Crystal & Space group & Method & Cell volume per atom [Å3/atom] \\
\hline
KBa$_2$ReO$_6$ & No. 225 & r²SCAN & 16.1 \\
YRh$_2$NiB & No. 123 & r2SCAN+rVV10 & 13.8 \\